Crystal; Symmetry; Functional; ρ [g/cc]; Energy above the convex hull of competing phases [meV/atom]; Cohesive energy [eV per atom]; N(EF) [per eV per atom]
Ti6NiSb6 (titanium nickel antimonide); P-62m, No. 189; r2SCAN; 6.66; 40; 4.23; 0.58